Calculated properties

## SnBa₂Te₃ (C2/c, No. 15), 4.5 GPa
DFT-PBEsol results
remark: doubtful
direction-averaged hole mass m_h (harmonic mean): 0.475 m₀

## Au₂KP (I4̄2d, No. 122), -0.75% (001) biaxial strain
DFT-PBEsol results
direction-averaged hole mass m_h (harmonic mean): 0.165 m₀
E(ε) − E(0): 0.322 meV/atom
average of the two in-plane principal stresses (tension taken as positive): -0.209 GPa

## SnH2F2 (C2/c)
DFT-r2SCAN results
direction-averaged hole mass m_h (harmonic mean): 1.076 m₀

## TlKO (C2/m, No. 12)
vdW-DF results
direction-averaged hole mass m_h (harmonic mean): 1.987 m₀

## Ruddlesden-Popper TiSr₂O₄, +0.5% (001) biaxial strain
DFT (LDA) results
direction-averaged hole mass m_h (harmonic mean): 1.476 m₀

## TaScSr₂O₆ (P4/mmm, No. 123)
DFT-PBEsol results
remark: doubtful
direction-averaged hole mass m_h (harmonic mean): 1.520 m₀

## Lu₃Ca₃As₂PS₃ (Cm, No. 8)
r2SCAN+D3(BJ) results
direction-averaged hole mass m_h (harmonic mean): 0.362 m₀

## NaScTi2O6 (R3)
WC results
remark: doubtful
direction-averaged hole mass m_h (harmonic mean): 2.470 m₀

## PbRuNbLi (F4̄3m, No. 216)
GAM results
direction-averaged hole mass m_h (harmonic mean): 0.669 m₀
G_H: 61.70 GPa
Young's modulus (Voigt–Reuss–Hill average): 159.4 GPa
elastic modulus C11: 191.2 GPa
elastic modulus C12: 95.87 GPa

## TlIBr₆ (R3̄m, No. 166)
DFT-PBEsol results
remark: doubtful
direction-averaged hole mass m_h (harmonic mean): 1.091 m₀

## Ta₃Ba₄NaO₁₂ (Im3̄m, No. 229), applied [110]–[001] shear of +4.5%
DFT-r2SCAN results
remark: doubtful: the result may have an error that comes from the set-up or the analysis
direction-averaged hole mass m_h (harmonic mean): 1.091 m₀

## C₁₆H₁₁ISe (P1, No. 1)
rVV10 results
remark: doubtful
direction-averaged hole mass m_h (harmonic mean): 2.746 m₀